compound & space group & case & theory & remark & result \\
\hline
scandium(III) sulfide & Fddd & substitutional vanadium on the scandium site (site 1 of 2), substitution level 1/16 & HSE06 hybrid DFT & - & substitution energy E$_{sub}$ 2.13 eV \\
CrNi$_5$ & P$\bar{6}$2m & - & MEAM (force field) & without LO-TO splitting & highest Γ-point phonon frequency 285 1/cm \\